{"formula": "adsorbed CHC on the Ni-terminated δ-phase Ni₂Si(100) slab (lattice parameters b < a < c) with a preadsorbed Si coverage of 15.3 nm⁻²", "case": "1.05 nm² cell", "xc": "rev-vdW-DF2", "net Bader charge on the adsorbate [e]": -1.97, "work function change on adsorption [eV]": -0.08, "highest harmonic wavenumber of the adsorbate [cm-1]": 2995}